DFT results

Q: What does r²SCAN give for an O atom (bonded to 1 Ga and 3 Zn; to 1 Ga and 2 Zn without the defect; 2.20 Å from the defect) at an O vacancy (charge +2; the missing O was bonded to 2 In and 2 Zn; nearest metals Zn at 2.0 Å, In at 2.2 Å, In at 2.5 Å, Zn at 2.6 Å and Ga at 3.1 Å) in InGaZnO<sub>4</sub> in the amorphous state (remark: such values missed their lab check; a learned potential made the glass; includes a lasting rearrangement of the glass)?
A: The NQCC C_Q for ¹⁷O is 1.85 MHz and the electric field gradient asymmetry parameter is 0.36.

Q: What does rev-vdW-DF2//r²SCAN+rVV10 give for ZrCp(NMe2)3 adsorbed on amorphous SiO2 with 4.1 OH per nm² (adsorbed as the whole molecule, 0.69 per square nanometre) (remark: the same calculation in r2SCAN+rVV10 missed its lab check; one small patch, and a learned potential made the glass; the surface is metastable, as it has a lower form; at best metastable, as a reacted form is lower in r2SCAN+rVV10)?
A: The E<sub>ads</sub> (negative for stable adsorption) is -1.22 eV.

Task: estimate the r²SCAN+rVV10 result for a free-standing (-111) film of 5 cation layers cut from monoclinic (P21/c) HfO2 (with 3 NH3 taken up on each face per 44 Å² cell) (remark: not checked against measurements).
Answer: E<sub>surf</sub> (mean of both faces, relative to the crystal and free NH3 at 0 K) 0.3 J/m^2, relative energy ΔE taking the bulk m-phase (P21/c) and isolated NH<sub>3</sub> at 0 K as zero 78.9 meV per cation and total-energy change on adsorption per NH<sub>3</sub> added to the pristine slab (negative if stabilizing) -1.101 eV

Task: estimate the LDA on rescaled PBEsol geometries result for the step edge parallel to [011] between (100) terraces of cubic TiN (space group Fm-3m, No. 225) (unreconstructed single-layer step, vicinal (9 -1 1) surface, terrace width 13.4 Å, second most stable edge termination in PBEsol at mid-range chemical potentials, lowest-coordinated atom Ti (CN 3), deficit of 0.5 N atoms per period relative to bulk and terraces) (remark: the same calculation in r2SCAN+rVV10 missed its lab check).
Answer: step formation energy per period at chemical potentials midway between the elemental limits 1438 meV, formation energy per unit length of step edge (chemical potentials centered between the pure-element bounds) 486.4 meV/Å, step formation energy per period in the Ti-rich limit (μ_Ti of pure Ti) 349 meV and step formation energy per period in the N-rich limit (μ_N of pure N) 2527 meV

Task: estimate the r²SCAN-D4//PBE0-D3(BJ) result for the gas-phase reaction Ge(iPr)Cl3 → GeHCl3 + propene (remark: not checked against measurements).
Answer: reaction enthalpy at 298 K 137.7 kJ mol⁻¹

Q: What does r²SCAN molecular dynamics give for the recoil ejection of SiF2 from the surface of F/Si(100) at a coverage of 8.5 nm⁻² (substrate initially bare with p(2×2) buckled dimers) (individual trajectory after a 5.12 eV surface-normal kick toward the vacuum on SiF<sub>2</sub> as a whole, linked to the slab by 2 Si–Si bonds, its Si located 1.49 Å below the uppermost atom, 1.18 nm² cell at 0 K) (remark: may be off, as the trajectory didn't conserve energy well)?
A: The F<sub>restoring</sub> on SiF<sub>2</sub> at t = 14.58 fs is 2.78 eV/Å, the F<sub>restoring</sub> on SiF<sub>2</sub> at t = 29.42 fs is 3.25 eV/Å, the F<sub>restoring</sub> on SiF<sub>2</sub> at t = 50.17 fs is 3.18 eV/Å, the F<sub>restoring</sub> on SiF<sub>2</sub> at t = 262.66 fs is -0.22 eV/Å, the F<sub>restoring</sub> on SiF<sub>2</sub> at t = 377.07 fs is 0.02 eV/Å and the F<sub>restoring</sub> on SiF<sub>2</sub> at t = 465.34 fs is -0.04 eV/Å.

Task: estimate the transition-state theory on rev-vdW-DF2//r²SCAN+rVV10 result for the reaction RuCpEt(CO)2 → Ru(C5H5)Et(CO)* + CO* (RuCpEt(CO)2 = dicarbonyl(cyclopentadienyl)(ethyl)ruthenium) at a full inhibitor layer of acetic acid (bound by AcOH → C2H3O2* + ½ H2; 7.6 per nm²), less one molecule per cell, on bare Ru(0001) surface (cell footprint 1.57 nm², gas pressure set to 10 Pa) (remark: not checked against measurements; a structure isn't fully relaxed; from a constrained structure, not a true saddle; with estimated vibrations).
Answer: log10 of the rate constant from the adsorbed state in s⁻¹ at 250 °C -14.2

Q: What does r²SCAN+rVV10 give for a single Ru adatom on Cu(111) with Pt in a quarter of its top layer (remark: this method missed its lab check on metal adatoms; the added element's arrangement is assumed)?
A: The adatom adsorption energy E<sub>ads</sub> (gas-phase atom as zero, negative if bound) is -3.447 eV.